First-principles data

Task: estimate the r²SCAN+U result for Al1 Cr1 O6 Sn1 (P4_2nm).
Answer: magnetic moment 0.1 Bohr magnetons per atom

Q: What does r2SCAN give for Al2 Au2 Pd1 (Cmc2_1)?
A: The nearest-neighbour Au–Al distance is 2.60 Å and the nearest-neighbour Pd–Al distance is 2.64 Å.

Task: estimate the r²SCAN+rVV10 result for CuC3N3H4Br (P-1).
Answer: C45 2.5 GPa, C46 -3.6 GPa and C56 3.2 GPa

Task: estimate the r²SCAN+rVV10 result for C1 I5 Y4 (C2/m).
Answer: calculated electronic band gap Eg with SOC included 0.00 eV

Q: What does r2SCAN give for Ag2 Pd1 Sr3 (Pnma)?
A: The unscreened plasma frequency is 2.12 eV, the rms band velocity at the Fermi level is 3.20 ×10⁵ m/s, the ρ0λ product is 38.2 ×10⁻¹⁶ Ω m², the lowest plasma frequency ωp is 1.94 eV, the maximum plasma frequency is 2.32 eV and the resistivity scaling figure of merit ρλ for the best axis is 32.9 ×10⁻¹⁶ Ω m².

Q: What does r2SCAN give for Ga1 Ni1 Sr1 (C2/m)?
A: The heat of formation is -0.3 eV per atom.

Q: What does r2SCAN give for Ge3 La1 Ni1 (Cmmm)?
A: The unscreened plasma frequency is 3.74 eV, the rms band velocity at the Fermi level is 6.08 ×10⁵ m/s, the ρ0λ product is 22.6 ×10⁻¹⁶ Ω m², the lowest plasma frequency ωp is 2.28 eV, the maximum plasma frequency is 4.44 eV and the resistivity scaling figure of merit ρλ for the best axis is 15.8 ×10⁻¹⁶ Ω m².

Q: What does r2SCAN give for La6Cu5Al (Cmmm)?
A: The volume-specific absorption cross-section σ_abs/V of a small sphere in H₂O (400–700 nm) is 20 μm²/μm³ and the volume-specific absorption cross-section σ_abs/V of a small sphere in H₂O (700–1350 nm) is 6.1 μm²/μm³.

Task: estimate the r2SCAN result for La8Sn2Si (C2/m).
Answer: density of states at the Fermi level 1.03 per eV per atom

Task: estimate the r2SCAN result for Co1 Fe2 Mn1 P2 (Pmc2_1).
Answer: magnetic moment 1.0 Bohr magnetons per atom

Task: estimate the r²SCAN+rVV10 shifted to the HSE06 gap result for K2 Pb1 Se4 Zn2 (C2/m).
Answer: refractive index in the long-wavelength limit 2.49, high-frequency dielectric constant 6.20, index of refraction at 589 nm 2.70, Δn(λ → ∞) 0.073, birefringence at a wavelength of 589 nm 0.091 and optical absorption edge at 1 μm⁻¹ (direct transitions only) 2.74 eV

Task: estimate the r2SCAN result for Al1 O4 Ti1 Tl1 (Imm2).
Answer: average electron effective mass 0.63 m0

Task: estimate the r2SCAN result for Ca3 Ga1 Zn8 (R3m).
Answer: calcium 3d density of states at the Fermi energy per eV per calcium atom 0.54, zinc 3d density of states at the Fermi energy per eV per zinc atom 0.008, gallium 4s density of states at the Fermi energy per eV per gallium atom 0.076 and gallium 4p density of states at the Fermi energy per eV per gallium atom 0.39

Task: estimate the r2SCAN result for C1 V3 (Pnma).
Answer: reflectance (λ = 450 nm) 57 %, reflectance (λ = 550 nm) 56 %, reflectance (λ = 633 nm) 58 % and reflectance (λ = 650 nm) 58 %

Task: estimate the r²SCAN+U result for Fe1 La1 Mn1 O6 Sr1 (Pmma).
Answer: average volume per atom 12 Å^3/atom

Q: What does r2SCAN give for Nb5 Ru2 V1 (I4/mmm)?
A: The EFG Vzz (V) is -2.50 ×10²¹ V/m², the η of the EFG at V is 0.00, the magnitude of e²qQ/h at the V site is 3.14 MHz, the highest NQR transition frequency for V is 0.673 MHz, the EFG Vzz (Ru) is 7.45 ×10²¹ V/m² and the η of the EFG at Ru is 0.39.